DFT results

BiUS4 (P2/m) by r²SCAN+rVV10 → sizes of spin moments (with spin-orbit coupling, U) 1.09 μB
Tl3Bi3PaSe8 (R-3m) by r²SCAN+rVV10 → sizes of spin moments (with spin-orbit coupling, Pa) 0.71 μB
TlOsCl5 (P-1) by r²SCAN+rVV10 → sizes of spin moments (with spin-orbit coupling, Os) 1.06 μB
Hg2TcO2F4 (C2/m) by r²SCAN+rVV10 → sizes of spin moments (with spin-orbit coupling, Tc) 0.52 μB